Simulation summary

Sn on Ga's site in α-Ga2O3 (R-3c) (charge +1, no free-carrier scattering, 1e20 defects/cm³) was studied in r2SCAN + T-matrix and Boltzmann transport (remark: this method missed its lab check on dopants that give free carriers), where its average phonon-defect scattering rate at 1.5 THz due to the mass difference only equals 0.14 ns⁻¹, its average phonon-defect scattering rate at 2 THz due to the mass difference only equals 0.56 ns⁻¹, its average phonon-defect scattering rate at 3 THz due to the mass difference only equals 6.9 ns⁻¹, its average phonon-defect scattering rate at 4 THz due to the mass difference only equals 32 ns⁻¹, its average phonon-defect scattering rate at 6 THz due to the mass difference only equals 22 ns⁻¹ and its average phonon-defect scattering rate at 8 THz due to the mass difference only equals 23 ns⁻¹. Cr_B in cubic BAs (F4̄3m, No. 216) (charge state 0, 3 unpaired spins, defect concentration 1e20 cm⁻³) was studied in PBEsol (partly with r2SCAN force constants) + T-matrix and Boltzmann transport (remark: the same calculation in r2SCAN missed its lab check; leaves out scattering by the defect's spin or reorientation; from a small supercell, whose images affect the defect strongly; rough, as an atom is too loosely held to be harmonic), where its average phonon-defect scattering rate at 1.5 THz due to the mass difference only equals 0.083 ns⁻¹, its average phonon-defect scattering rate at 2 THz due to the mass difference only equals 0.30 ns⁻¹, its average phonon-defect scattering rate at 3 THz due to the mass difference only equals 2.4 ns⁻¹, its average phonon-defect scattering rate at 4 THz due to the mass difference only equals 16 ns⁻¹, its average phonon-defect scattering rate at 6 THz due to the mass difference only equals 11 ns⁻¹ and its average phonon-defect scattering rate at 8 THz due to the mass difference only equals 4.4 ns⁻¹. Ca_Si in 4H-SiC (P6₃mc, No. 186) (quasicubic silicon position in the 4H lattice, net charge +1, 3 unpaired e⁻, defect conc. 1 x 10^20 cm^-3, free-carrier scattering not included) was studied in r2SCAN + T-matrix and Boltzmann transport (remark: this method missed its lab check on dopants that give free carriers; leaves out scattering by the defect's spin or reorientation), where its average phonon-defect scattering rate at 2 THz due to the mass difference only equals 0.013 ns⁻¹, its average phonon-defect scattering rate at 3 THz due to the mass difference only equals 0.074 ns⁻¹, its average phonon-defect scattering rate at 4 THz due to the mass difference only equals 0.27 ns⁻¹, its average phonon-defect scattering rate at 6 THz due to the mass difference only equals 2.1 ns⁻¹, its average phonon-defect scattering rate at 8 THz due to the mass difference only equals 17 ns⁻¹ and its average phonon-defect scattering rate at 12 THz due to the mass difference only equals 20 ns⁻¹. Within r2SCAN + T-matrix and Boltzmann transport, Ga_In in c-In₂O₃ (S₆ site of the In sublattice, no net charge, 1x10^20 defects per cm^3) (remark: this method missed its lab check) is found to have an average phonon-defect scattering rate at 0.5 THz due to the mass difference only of 0.0024 ns⁻¹, an average phonon-defect scattering rate at 1 THz due to the mass difference only of 0.037 ns⁻¹, an average phonon-defect scattering rate at 1.5 THz due to the mass difference only of 0.19 ns⁻¹, an average phonon-defect scattering rate at 2 THz due to the mass difference only of 0.67 ns⁻¹, an average phonon-defect scattering rate at 3 THz due to the mass difference only of 7.4 ns⁻¹ and an average phonon-defect scattering rate at 4 THz due to the mass difference only of 16 ns⁻¹. N_As in ZB InAs (electrically neutral, 1x10^20 defects/cc) was studied in HSE06 (partly with r2SCAN force constants) + T-matrix and Boltzmann transport (remark: the same calculation in r2SCAN missed its lab check), where its average phonon-defect scattering rate at 0.5 THz due to the mass difference only equals 0.015 ns⁻¹, its average phonon-defect scattering rate at 1 THz due to the mass difference only equals 0.29 ns⁻¹, its average phonon-defect scattering rate at 1.5 THz due to the mass difference only equals 2.9 ns⁻¹ and its average phonon-defect scattering rate at 2 THz due to the mass difference only equals 9.4 ns⁻¹. Ta_Ge in zinc-blende GeSi (ordered cell, 1 × 10²⁰ defects per cm³, each with charge -1 and 2 unpaired electrons, no phonon scattering by free carriers) was studied in PBEsol (partly with r2SCAN force constants) + T-matrix and Boltzmann transport (remark: the same calculation in r2SCAN missed its lab check on dopants that give free carriers; leaves out scattering by the defect's spin or reorientation; from a small supercell, whose images affect the defect strongly; the real, disordered material conducts heat much less well), where its average phonon-defect scattering rate at 0.5 THz due to the mass difference only equals 0.029 ns⁻¹, its average phonon-defect scattering rate at 1 THz due to the mass difference only equals 0.63 ns⁻¹, its average phonon-defect scattering rate at 1.5 THz due to the mass difference only equals 7.0 ns⁻¹, its average phonon-defect scattering rate at 2 THz due to the mass difference only equals 110 ns⁻¹, its average phonon-defect scattering rate at 3 THz due to the mass difference only equals 32 ns⁻¹ and its average phonon-defect scattering rate at 4 THz due to the mass difference only equals 31 ns⁻¹. Within HSE06 (partly with r2SCAN force constants) + T-matrix and Boltzmann transport, Li on In's site in ZnInGaO4 (R3m) (ordered model, charge -2, no free-carrier scattering, 1e20 defects/cm³) (remark: the same calculation in r2SCAN missed its lab check on dopants that give free carriers; the real, disordered material conducts heat much less well; rough, as an atom is too loosely held to be harmonic) is found to have an average phonon-defect scattering rate at 0.5 THz due to the mass difference only of 0.012 ns⁻¹, an average phonon-defect scattering rate at 1 THz due to the mass difference only of 0.18 ns⁻¹, an average phonon-defect scattering rate at 1.5 THz due to the mass difference only of 0.87 ns⁻¹, an average phonon-defect scattering rate at 2 THz due to the mass difference only of 2.0 ns⁻¹, an average phonon-defect scattering rate at 3 THz due to the mass difference only of 12 ns⁻¹ and an average phonon-defect scattering rate at 4 THz due to the mass difference only of 31 ns⁻¹. O_As in zinc-blende GaAs (F4̄3m, No. 216) (neutral, off-center O, 1 unpaired electron, defect concentration 1×10²⁰ cm⁻³) was studied in r2SCAN + T-matrix and Boltzmann transport (remark: this method missed its lab check; leaves out scattering by the defect's spin or reorientation), where its average phonon-defect scattering rate at 0.5 THz due to the mass difference only equals 0.0076 ns⁻¹, its average phonon-defect scattering rate at 1 THz due to the mass difference only equals 0.13 ns⁻¹, its average phonon-defect scattering rate at 1.5 THz due to the mass difference only equals 0.75 ns⁻¹, its average phonon-defect scattering rate at 2 THz due to the mass difference only equals 4.0 ns⁻¹, its average phonon-defect scattering rate at 3 THz due to the mass difference only equals 19 ns⁻¹ and its average phonon-defect scattering rate at 4 THz due to the mass difference only equals 6.4 ns⁻¹. Within HSE06 (partly with r2SCAN force constants) + T-matrix and Boltzmann transport, Ta_Ga in wurtzite GaN (q = +2, n_def = 1 × 10²⁰ cm⁻³, no scattering by free carriers) (remark: the same calculation in r2SCAN missed its lab check on dopants that give free carriers; from a small supercell, whose images affect the defect strongly) is found to have an average phonon-defect scattering rate at 1 THz due to the mass difference only of 0.12 ns⁻¹, an average phonon-defect scattering rate at 1.5 THz due to the mass difference only of 0.77 ns⁻¹, an average phonon-defect scattering rate at 2 THz due to the mass difference only of 3.4 ns⁻¹, an average phonon-defect scattering rate at 3 THz due to the mass difference only of 60 ns⁻¹, an average phonon-defect scattering rate at 4 THz due to the mass difference only of 92 ns⁻¹ and an average phonon-defect scattering rate at 6 THz due to the mass difference only of 33 ns⁻¹. Ni_Zn in wurtzite ZnO (charge state +1, 3 unpaired electrons, free-carrier scattering neglected, defect concentration 1 × 10²⁰ cm⁻³) was studied in PBEsol (partly with r2SCAN force constants) + T-matrix and Boltzmann transport (remark: the same calculation in r2SCAN missed its lab check on dopants that give free carriers; leaves out scattering by the defect's spin or reorientation), where its average phonon-defect scattering rate at 1.5 THz due to the mass difference only equals 0.011 ns⁻¹, its average phonon-defect scattering rate at 2 THz due to the mass difference only equals 0.040 ns⁻¹, its average phonon-defect scattering rate at 3 THz due to the mass difference only equals 0.56 ns⁻¹ and its average phonon-defect scattering rate at 4 THz due to the mass difference only equals 0.93 ns⁻¹. Within r2SCAN + T-matrix and Boltzmann transport, Sb on P's site in zinc-blende InP (F-43m) (neutral, 1e20 defects/cm³) (remark: this method missed its lab check) is found to have an average phonon-defect scattering rate at 0.5 THz due to the mass difference only of 0.034 ns⁻¹, an average phonon-defect scattering rate at 1 THz due to the mass difference only of 0.88 ns⁻¹, an average phonon-defect scattering rate at 1.5 THz due to the mass difference only of 14 ns⁻¹, an average phonon-defect scattering rate at 2 THz due to the mass difference only of 17 ns⁻¹ and an average phonon-defect scattering rate at 3 THz due to the mass difference only of 7.5 ns⁻¹. Within r2SCAN + T-matrix and Boltzmann transport, Co_Al in wurtzite AlN (P6₃mc, No. 186) (charge state 0, 4 unpaired spins, defect concentration 1e20 cm⁻³) (remark: this method missed its lab check; leaves out scattering by the defect's spin or reorientation) is found to have an average phonon-defect scattering rate at 2 THz due to the mass difference only of 0.18 ns⁻¹, an average phonon-defect scattering rate at 3 THz due to the mass difference only of 1.1 ns⁻¹, an average phonon-defect scattering rate at 4 THz due to the mass difference only of 4.8 ns⁻¹, an average phonon-defect scattering rate at 6 THz due to the mass difference only of 72 ns⁻¹, an average phonon-defect scattering rate at 8 THz due to the mass difference only of 55 ns⁻¹ and an average phonon-defect scattering rate at 12 THz due to the mass difference only of 45 ns⁻¹. Within PBEsol (partly with r2SCAN force constants) + T-matrix and Boltzmann transport, Co_Al in alpha-Al₂O₃ (R3̄c, No. 167) (charge state -1, 3 unpaired electrons, free-carrier scattering neglected, defect concentration 1 × 10²⁰ cm⁻³) (remark: the same calculation in r2SCAN missed its lab check on dopants that give free carriers; leaves out scattering by the defect's spin or reorientation) is found to have an average phonon-defect scattering rate at 2 THz due to the mass difference only of 0.13 ns⁻¹, an average phonon-defect scattering rate at 3 THz due to the mass difference only of 0.81 ns⁻¹, an average phonon-defect scattering rate at 4 THz due to the mass difference only of 3.7 ns⁻¹, an average phonon-defect scattering rate at 6 THz due to the mass difference only of 65 ns⁻¹, an average phonon-defect scattering rate at 8 THz due to the mass difference only of 71 ns⁻¹ and an average phonon-defect scattering rate at 12 THz due to the mass difference only of 32 ns⁻¹. Cu_Al in zinc-blende AlP (F4̄3m, No. 216) (q = -2, n_def = 1 × 10²⁰ cm⁻³, no scattering by free carriers) was studied in HSE06 (partly with r2SCAN force constants) + T-matrix and Boltzmann transport (remark: the same calculation in r2SCAN missed its lab check on dopants that give free carriers), where its average phonon-defect scattering rate at 1 THz due to the mass difference only equals 0.068 ns⁻¹, its average phonon-defect scattering rate at 1.5 THz due to the mass difference only equals 0.43 ns⁻¹, its average phonon-defect scattering rate at 2 THz due to the mass difference only equals 1.9 ns⁻¹, its average phonon-defect scattering rate at 3 THz due to the mass difference only equals 37 ns⁻¹, its average phonon-defect scattering rate at 4 THz due to the mass difference only equals 59 ns⁻¹ and its average phonon-defect scattering rate at 6 THz due to the mass difference only equals 32 ns⁻¹. Ti on Si's site in diamond cubic Si (Fd-3m) (neutral, 1e20 defects/cm³) was studied in r2SCAN + T-matrix and Boltzmann transport (remark: this method missed its lab check), where its average phonon-defect scattering rate at 1 THz due to the mass difference only equals 0.014 ns⁻¹, its average phonon-defect scattering rate at 1.5 THz due to the mass difference only equals 0.077 ns⁻¹, its average phonon-defect scattering rate at 2 THz due to the mass difference only equals 0.29 ns⁻¹, its average phonon-defect scattering rate at 3 THz due to the mass difference only equals 3.2 ns⁻¹, its average phonon-defect scattering rate at 4 THz due to the mass difference only equals 21 ns⁻¹ and its average phonon-defect scattering rate at 6 THz due to the mass difference only equals 15 ns⁻¹. Within PBEsol (partly with r2SCAN force constants) + T-matrix and Boltzmann transport, Al_Ge in diamond-cubic Ge (Fd3̄m, No. 227) (q = -1, n_def = 1 × 10²⁰ cm⁻³, no scattering by free carriers) (remark: the same calculation in r2SCAN missed its lab check on dopants that give free carriers; the host's gap nearly or wholly closes in this functional) is found to have an average phonon-defect scattering rate at 0.5 THz due to the mass difference only of 0.0054 ns⁻¹, an average phonon-defect scattering rate at 1 THz due to the mass difference only of 0.093 ns⁻¹, an average phonon-defect scattering rate at 1.5 THz due to the mass difference only of 0.66 ns⁻¹, an average phonon-defect scattering rate at 2 THz due to the mass difference only of 4.2 ns⁻¹, an average phonon-defect scattering rate at 3 THz due to the mass difference only of 19 ns⁻¹ and an average phonon-defect scattering rate at 4 THz due to the mass difference only of 4.3 ns⁻¹. Within PBEsol (partly with r2SCAN force constants) + T-matrix and Boltzmann transport, Ti_Ga in zinc-blende GaP (q = +1, n_def = 1 × 10²⁰ cm⁻³, no scattering by free carriers) (remark: the same calculation in r2SCAN missed its lab check on dopants that give free carriers; from a small supercell, whose images affect the defect strongly) is found to have an average phonon-defect scattering rate at 0.5 THz due to the mass difference only of 0.0011 ns⁻¹, an average phonon-defect scattering rate at 1 THz due to the mass difference only of 0.019 ns⁻¹, an average phonon-defect scattering rate at 1.5 THz due to the mass difference only of 0.12 ns⁻¹, an average phonon-defect scattering rate at 2 THz due to the mass difference only of 0.58 ns⁻¹ and an average phonon-defect scattering rate at 3 THz due to the mass difference only of 9.2 ns⁻¹. Within r2SCAN + T-matrix and Boltzmann transport, Na on Hf's site in monoclinic HfO2 (P21/c) (charge -3, no free-carrier scattering, 1e20 defects/cm³) (remark: this method missed its lab check on dopants that give free carriers; the host's anharmonic force constants fit less well than usual) is found to have an average phonon-defect scattering rate at 1.5 THz due to the mass difference only of 0.76 ns⁻¹, an average phonon-defect scattering rate at 2 THz due to the mass difference only of 2.3 ns⁻¹, an average phonon-defect scattering rate at 3 THz due to the mass difference only of 13 ns⁻¹, an average phonon-defect scattering rate at 4 THz due to the mass difference only of 38 ns⁻¹, an average phonon-defect scattering rate at 6 THz due to the mass difference only of 52 ns⁻¹ and an average phonon-defect scattering rate at 8 THz due to the mass difference only of 18 ns⁻¹. Within HSE06 (partly with r2SCAN force constants) + T-matrix and Boltzmann transport, H_C in C (Fd3̄m, No. 227) (charge state -1, 2 unpaired electrons, off-center H, free-carrier scattering neglected, defect concentration 1 × 10²⁰ cm⁻³) (remark: the same calculation in r2SCAN missed its lab check on dopants that give free carriers; leaves out scattering by the defect's spin or reorientation; from a small supercell, whose images affect the defect strongly) is found to have an average phonon-defect scattering rate at 4 THz due to the mass difference only of 0.032 ns⁻¹, an average phonon-defect scattering rate at 6 THz due to the mass difference only of 0.16 ns⁻¹, an average phonon-defect scattering rate at 8 THz due to the mass difference only of 0.49 ns⁻¹, an average phonon-defect scattering rate at 12 THz due to the mass difference only of 2.3 ns⁻¹, an average phonon-defect scattering rate at 16 THz due to the mass difference only of 7.8 ns⁻¹ and an average phonon-defect scattering rate at 24 THz due to the mass difference only of 37 ns⁻¹. Zr_B in c-BN (q = +1, n_def = 1 × 10²⁰ cm⁻³, no scattering by free carriers) was studied in r2SCAN + T-matrix and Boltzmann transport (remark: this method missed its lab check on dopants that give free carriers), where its average phonon-defect scattering rate at 3 THz due to the mass difference only equals 1.3 ns⁻¹, its average phonon-defect scattering rate at 4 THz due to the mass difference only equals 5.6 ns⁻¹, its average phonon-defect scattering rate at 6 THz due to the mass difference only equals 110 ns⁻¹, its average phonon-defect scattering rate at 8 THz due to the mass difference only equals 580 ns⁻¹, its average phonon-defect scattering rate at 12 THz due to the mass difference only equals 81 ns⁻¹ and its average phonon-defect scattering rate at 16 THz due to the mass difference only equals 60 ns⁻¹. W on Al's site in zinc-blende AlAs (F-43m) (charge +1, 2 unpaired electrons, no free-carrier scattering, 1e20 defects/cm³) was studied in r2SCAN + T-matrix and Boltzmann transport (remark: this method missed its lab check on dopants that give free carriers; leaves out scattering by the defect's spin or reorientation), where its average phonon-defect scattering rate at 0.5 THz due to the mass difference only equals 0.076 ns⁻¹, its average phonon-defect scattering rate at 1 THz due to the mass difference only equals 1.9 ns⁻¹, its average phonon-defect scattering rate at 1.5 THz due to the mass difference only equals 28 ns⁻¹, its average phonon-defect scattering rate at 2 THz due to the mass difference only equals 200 ns⁻¹, its average phonon-defect scattering rate at 3 THz due to the mass difference only equals 47 ns⁻¹ and its average phonon-defect scattering rate at 4 THz due to the mass difference only equals 42 ns⁻¹. Within PBEsol (partly with r2SCAN force constants) + T-matrix and Boltzmann transport, Al_Mg in MgO (Fm3̄m, No. 225) (q = +1, n_def = 1 × 10²⁰ cm⁻³, no scattering by free carriers) (remark: the same calculation in r2SCAN missed its lab check on dopants that give free carriers) is found to have an average phonon-defect scattering rate at 2 THz due to the mass difference only of 0.0012 ns⁻¹, an average phonon-defect scattering rate at 3 THz due to the mass difference only of 0.0069 ns⁻¹, an average phonon-defect scattering rate at 4 THz due to the mass difference only of 0.025 ns⁻¹, an average phonon-defect scattering rate at 6 THz due to the mass difference only of 0.21 ns⁻¹, an average phonon-defect scattering rate at 8 THz due to the mass difference only of 2.5 ns⁻¹ and an average phonon-defect scattering rate at 12 THz due to the mass difference only of 1.3 ns⁻¹. H_N in β-Si₃N₄ (1 × 10²⁰ cm⁻³ neutral defects at N sites (Wyckoff 2c, threefold axis), with H relaxing away from the lattice site) was studied in HSE06 (partly with r2SCAN force constants) + T-matrix and Boltzmann transport (remark: the same calculation in r2SCAN missed its lab check; this method makes the pure crystal's conductivity far too high; rough, as an atom is too loosely held to be harmonic), where its average phonon-defect scattering rate at 2 THz due to the mass difference only equals 0.026 ns⁻¹, its average phonon-defect scattering rate at 3 THz due to the mass difference only equals 0.17 ns⁻¹, its average phonon-defect scattering rate at 4 THz due to the mass difference only equals 0.33 ns⁻¹, its average phonon-defect scattering rate at 6 THz due to the mass difference only equals 2.1 ns⁻¹, its average phonon-defect scattering rate at 8 THz due to the mass difference only equals 9.4 ns⁻¹ and its average phonon-defect scattering rate at 12 THz due to the mass difference only equals 16 ns⁻¹.